* trigonal Rb2PaCl6 [P-3m1]: r2SCAN+rVV10 magnetic moment at the Pa site 0.92 Bohr magnetons